First-principles data

Be$_{3}$Mg$_{2}$SSe$_{4}$ (#160) by PBEsol → hole conductivity effective mass (directional harmonic mean) 0.616 m0
thiourea phase V (CH$_{4}$N$_{2}$S), under 2 GPa pressure by r²SCAN+D4 (remark: doubtful) → hole conductivity effective mass (directional harmonic mean) 1.100 m0
MgPb$_{4}$Se$_{3}$Te$_{2}$ (#166) by PBEsol (remark: doubtful: the gap is so narrow that the bands may be inverted) → hole conductivity effective mass (directional harmonic mean) 0.146 m0
HfAg$_{2}$Br$_{5}$I (#107) by LDA (remark: doubtful) → hole conductivity effective mass (directional harmonic mean) 1.130 m0
CuSiAsS (R3m) by TASK → hole conductivity effective mass (directional harmonic mean) 0.472 m0, median optical transition energy E$_{med}$ 5.072 eV
FeMgLiO$_{3}$ (#44), ε_[001] = +0.75%, uniaxial by r2SCAN (remark: doubtful) → hole conductivity effective mass (directional harmonic mean) 1.495 m0
MnCa$_{2}$S$_{3}$ (#164), with the lattice vectors of Ca$_{2}$MgS$_{3}$ by LDA+U → hole conductivity effective mass (directional harmonic mean) 0.494 m0, maximum spin magnetic moment on a single atom 4.607 μ_B
BN (#187), ε_[1-100] = +3%, uniaxial by LDA (remark: doubtful) → hole conductivity effective mass (directional harmonic mean) 1.261 m0
Li$_{2}$MgSiS$_{4}$ (#121) by r2SCAN → hole conductivity effective mass (directional harmonic mean) 1.502 m0, arithmetic mean of the Voigt and Reuss shear moduli 21.26 GPa, polycrystalline Young's modulus (Hill) 55.34 GPa, elastic stiffness c11 71.14 GPa, elastic stiffness c12 44.92 GPa
C$_{18}$H$_{4}$F$_{4}$N$_{4}$S$_{4}$ (#2), under 4.5 GPa pressure by r²SCAN+D3(BJ) → hole conductivity effective mass (directional harmonic mean) 1.198 m0
AlIn$_{2}$P$_{3}$ (#44), with the lattice vectors of In$_{2}$AlAs$_{3}$ by PBEsol → hole conductivity effective mass (directional harmonic mean) 0.141 m0
C4O2Se4 (P21/c) by TASK (remark: doubtful) → hole conductivity effective mass (directional harmonic mean) 4.311 m0